Computed values

ZnInGaO4 (R3m), Ce on Ga's site, ordered model, charge +1 by r2SCAN meta-GGA => on-site force constant of Ce along the softest direction 22.2 eV/Å², on-site force constant of Ce along the intermediate principal axis 22.2 eV/Å², maximum principal value of the onsite force-constant tensor Φii of the cerium atom 23.5 eV/Å²